Computed values

crystal	symmetry	case	functional	minimum distance between the two titanium atoms [Å]
Y7TiN8	Cm	far pair	DFT (r2SCAN)	4.879